When Sr2UNiO6 in Fm-3m, no. 225 is calculated with hybrid DFT (HSE06), the mean atomic volume is 14 Å3/atom. We ran DFT (r2SCAN) on Re3PtS4Te4 in R3m, no. 160 and found that its mean atomic volume is 23 Å3/atom. When PtPd3Ni4 in I4/mmm is calculated with DFT (r2SCAN), the net spin moment is 0.6 μB per atom. We ran DFT (LDA) on Ge5Se6 in R-3m (on the lattice of Ge5Te6) and found that its calculated band gap E_g is 0.0 eV. We ran DFT (r2SCAN) on strontium nickelate (SrNiO3) in P6_3mc, no. 186 ((11-20) in-plane biaxial strain of -0.75%) (remark: doubtful) and found that its m_h* (harmonic average over directions) is 4.053 m0. When Sc4Au3Cu in P4/mmm, no. 123 ((001) in-plane biaxial strain of +1.5%) is calculated with DFT (PBEsol) (remark: doubtful), the total energy per atom referenced to zero strain is 3.709 meV/atom. We ran DFT (r2SCAN) on Pd4Cu3Ge in I4/mmm, no. 139 ((001) in-plane biaxial strain of +1.2%) and found that its density of electronic states g(E) within roughly 0.2 eV on either side of the Fermi level is 0.307 states/eV per atom, its total energy per atom referenced to zero strain is 2.104 meV/atom and its ⟨σ_∥⟩ (tension positive) is 2.170 GPa. When PuGa2 in P6/mmm, no. 191 is calculated with DFT (PBEsol), the a is 4.518 Å, the length of lattice vector c is 3.280 Å, the calculated density is 10.98 g/cm^3 and the mean nearest-neighbour distance is 2.766 Å. In the lab, it shows a = 4.248, c = 4.107 Å (AlB2 type) and a density of 9.77 g/cm³ (AlB2 type, X-ray). We ran hybrid DFT (HSE06) on Cd2Hg2S3Se in Pm (-0.75% biaxial strain in the (010) plane) and found that its mean atomic volume is 26 Å3/atom. We ran hybrid DFT (HSE06) on ScTiNi4Al2 in P-6m2, no. 187 and found that its ΔH_f is -0.6 eV/atom. We ran CHGNet 0.3.0 (machine-learned potential) on Ba2LaIrO6 in C2/m (-1% biaxial strain in the (001) plane) and found that its mean atomic volume is 16 Å3/atom. When C8O4Te2 in Pnnm is calculated with r2SCAN+D4, the lowest zone-center optical phonon frequency (negative if imaginary) is 20.16 cm-1.